Computed values

rev-vdW-DF2 predicts that Ti(CH3CH(CH3)O)(CH3C(CH3)O) adsorbed on Si-terminated C54-TiSi2(111) (remark: this method missed its lab check) has a formation energy (against Ti(s), CH4(g), H2O(g) and H2(g)) of 1.38 eV.

ωB97X-D3(BJ) predicts that the product complex for the gas-phase ligand-exchange reaction MoO₂Br₂ + SiH(CH₃)₃ → MoH(O)₂Br + SiBr(CH₃)₃ (spin singlet) has a Mo-Br distance (bond that the reaction breaks) of 2.95 Å, a Mo-Br Mayer bond order (bond that the reaction breaks) of 0.32, a Si-H distance (bond that the reaction breaks) of 4.52 Å, a Si-H Mayer bond order (bond that the reaction breaks) of 0.00, a Mo-H distance (bond that the reaction forms) of 1.70 Å and a Mo-H Mayer bond order (bond that the reaction forms) of 0.93.